LMBJ predicts that Ga incorporated on the B sublattice (Ga_B) in SrB2C2 (No. 140) (1-in-16 replacement) has a theoretical maximum gap around the Fermi energy of 0.870 eV and a theoretical energy gap between occupied and unoccupied states of 0.870 eV.

HSE gives S incorporated on the O sublattice (S_O) (next to 2 Al and 2 Ga) in Al2Ga3CuO8 (No. 44) (1-in-16 replacement) a theoretical maximum gap around the Fermi energy of 1.142 eV and a theoretical energy gap between occupied and unoccupied states of 1.142 eV.

RS-DDH gives Zr3GeO8 (No. 121) a theoretical maximum gap around the Fermi energy of 6.177 eV and a theoretical energy gap between occupied and unoccupied states of 6.177 eV.

r²SCAN predicts that Sn incorporated on the Ta sublattice (Sn_Ta) (site 2 of 2) in orthorhombic tantalum(V) nitride (1-in-18 replacement) has a theoretical maximum gap around the Fermi energy of 1.780 eV and a theoretical energy gap between occupied and unoccupied states of 0.000 eV.

OFR2 gives cubic zinc selenide a theoretical maximum gap around the Fermi energy of 1.455 eV and a theoretical energy gap between occupied and unoccupied states of 1.455 eV. Experimentally, it has a band gap of 2.71 eV (298 K).

HSE predicts that InSn2SbSe5 (No. 4) has a theoretical maximum gap around the Fermi energy of 1.189 eV and a theoretical energy gap between occupied and unoccupied states of 1.189 eV.

HSE predicts that a neutral Mg vacancy defect (v_Mg) (site 1 of 3) in Zn2Cd2Mg3O7 (No. 8) (42-atom supercell) has a theoretical maximum gap around the Fermi energy of 1.621 eV, a theoretical energy gap between occupied and unoccupied states of 0.147 eV, a net spin magnetization integrated over the cell of 2 Bohr magnetons and a highest spin moment of any atom of 0.633 Bohr magnetons.

r²SCAN gives neutral Se on the S site (Se_S) in ordered Cd0.4Zn0.6S0.2Se0.8 (No. 5) (40-atom supercell) a theoretical maximum gap around the Fermi energy of 1.555 eV and a theoretical energy gap between occupied and unoccupied states of 1.555 eV.

GGA-PBEsol gives Ag incorporated on the Ga sublattice (Ag_Ga) in zinc gallate (No. 141) (1-in-8 replacement) (remark: doubtful: the moment doesn't fit the electron count, so bands are partly filled on this k-mesh) a theoretical maximum gap around the Fermi energy of 0.449 eV and a theoretical energy gap between occupied and unoccupied states of 0.000 eV.

r2SCAN+rVV10 predicts that MgCdS2 (P-4m2) has a theoretical maximum gap around the Fermi energy of 2.573 eV and a theoretical energy gap between occupied and unoccupied states of 2.573 eV.

CAM-B3LYP gives In incorporated on the Zn sublattice (In_Zn) (site 3 of 3) in Zn3S2Se (No. 36) (16.7% In doping) a theoretical maximum gap around the Fermi energy of 1.490 eV and a theoretical energy gap between occupied and unoccupied states of 0.000 eV.

GW (G0W0@r2SCAN) predicts that Pb incorporated on the Li sublattice (Pb_Li) in lithium manganese(III) oxide (No. 70) (1-in-8 replacement) has a theoretical maximum gap around the Fermi energy of 1.975 eV and a theoretical energy gap between occupied and unoccupied states of 1.975 eV.